Simulation summary

At the WC level, SnPbSi2S6 (R3) (remark: doubtful: it includes the strain energy of another functional's geometry) shows a formation energy referenced to the R3c phases of PbSiS3 and SnSiS3 of 1.043 meV atom⁻¹.